Computed values

compound & symmetry & system & functional & remark & result \\
\hline
K3P & P63/mmc & (0001) surface, 15.2 Å film & GGA-PBE & - & VBM depth below vacuum 2.10 eV \\
sodium tetraselenophosphate(100) & P-42$_1$c, no. 114 & d$_{slab}$ = 11.0 Å & GGA-PBE & - & mean NN distance 2.515 Å; film thickness t from the outermost nuclear positions 10.26 Å; minimum interatomic distance 2.214 Å \\
AlInMg$_2$ & P2/m, no. 10 & Si at the Al position, 1 out of 8 & LDA & - & density of electronic states g(E) within roughly 0.4 eV on either side of the Fermi level 0.411 states/eV per atom \\
hcp yttrium(0001) & P6$_3$/mmc, no. 194 & d$_{slab}$ = 16.7 Å & GGA-PBE & - & density of electronic states g(E) within roughly 0.2 eV on either side of the Fermi level 2.200 states/eV per atom \\
GeN$_4$Si$_2$ & Pm, no. 6 & neutral vacancy on the Si sublattice (site 1 of 4), 28-atom supercell, elemental reference states & GGA-PBE & - & ΔE$_f$ 11.12 eV \\
antimony telluride & R-3m, no. 166 & free-standing 2D crystal, 1L nanosheet & PET-MAD-S 1.6+D3(BJ) (machine-learned potential) & - & formation energy from the elements -0.09 eV per atom \\
GaIn$_5$SeTe$_5$ & - & free-standing 2D crystal & GGA-PBEsol & - & VBM depth below vacuum 5.49 eV \\
O$_4$RuTi(010) & Cmmm, no. 65 & d$_{slab}$ = 13.2 Å & r²SCAN & - & density of electronic states g(E) within roughly 0.2 eV on either side of the Fermi level 0.325 states/eV per atom; spin polarization near E$_F$ -87.07 %; maximum atom-resolved spin moment 1.115 μB \\
CsCl-type LaHg & Pm-3m & (110) surface, 11.1 Å film & GGA-PBE & - & work function Φ 2.97 eV \\
HfTiSe4 & P-3m1 & - & r2SCAN+D3(BJ) & - & formation energy from the elements -1.42 eV per atom \\
S$_5$Se$_3$SnTiZr$_2$ & - & free-standing 2D crystal & GGA-PBE & doubtful: it includes the strain energy of another functional's geometry & enthalpy of mixing from the two-dimensional end members Zr$_2$Sn$_2$S$_5$Se$_3$ and Zr$_2$Ti$_2$S$_5$Se$_3$ of the same structure type 10.82 meV per atom \\
GaIn$_3$O$_6$ & R3, no. 146 & - & GGA-PBEsol & - & energy relative to the composition-weighted average of In$_2$O$_3$ and Ga$_2$O$_3$ in their R-3c forms 19.21 meV per atom \\
B$_2$C$_3$Th$_3$(110) & P2/m, no. 10 & d$_{slab}$ = 10.4 Å & r²SCAN & - & work function Φ 2.54 eV \\
CN$_2$Ta$_3$ & R32, no. 155 & - & r2SCAN+SOC & - & density of electronic states g(E) within roughly 0.4 eV on either side of the Fermi level 0.429 states/eV per atom \\
In2GaN3 & I-4m2 & (100) surface, 5.2 Å film & SCAN & doubtful: it includes the strain energy of another functional's geometry & γ$_{surf}$ 1.70 J/m2 \\
PbFCl-type barium hydride chloride(100) & - & d$_{slab}$ = 4.3 Å & GGA-PBEsol & - & VBM depth below vacuum 5.34 eV \\